First-principles data

According to r2SCAN meta-GGA, TaSiP (space group P4/nmm) (on the lattice of TaSiAs) has a resistivity times mean free path, ρλ (along c) of 38.80 10⁻¹⁶ Ω m². At the r2SCAN meta-GGA level, GaTaTiC (space group P-3m1) (biaxially strained by -3% in the (0001) plane) (remark: without LO-TO splitting) shows a highest zone-center phonon of 711 cm-1.